First-principles data

Formula, Theory, Interface energy [J/m2]
PtGe2 in contact with CdTe(110), DFT-r2SCAN, 0.80
MgAu in contact with BAs(001), DFT-r2SCAN, 0.53
Zr2Ag on BP(001), DFT-r2SCAN, 0.08
ZrOs in contact with 6H-SiC(000-1), DFT-r2SCAN, 2.37
PdSn3 in contact with AlN(0001), DFT-r2SCAN, 1.82
ZrGe in contact with H-terminated diamond(100), DFT-r2SCAN, 1.66
Tb in contact with Cd2SeTe(001), DFT-r2SCAN, -2.81
WGe2 in contact with diamond(100), DFT-r2SCAN, 4.49